Calculated properties

With LAK, we obtain for AlInO3 in Pm-3m, No. 221 an E_form of -2.19 eV per atom.
Calculations on Hf5Sb4 in I4/m with PBEsol yield an E_form of -0.45 eV per atom.
Calculations on AlIr6Y2 in C2/m, No. 12 with r2SCAN yield an E_form of -0.70 eV per atom.
With SCAN+rVV10, we obtain for ZrY2CaO6 in R3, No. 146 (remark: doubtful: it includes the strain energy of another functional's geometry) an E_form of -3.82 eV per atom.